Simulation summary

At the r2SCAN+SOC level, Cs2Al2As2S (C2/m) (at 8 GPa) shows a calculated lowest direct bandgap of 1.992 eV.
At the PBEsol level, Ra2MgF6 (I4/mmm) shows a calculated lowest direct bandgap of 6.428 eV.
According to HSE06, SnTiSiGeO7 (P1) has a calculated lowest direct bandgap of 2.848 eV.
At the r2SCAN level, ordered SnS0.2Se0.6Te0.2 (R3m) (on the lattice of Pb5SSe3Te) shows a calculated lowest direct bandgap of 0.404 eV.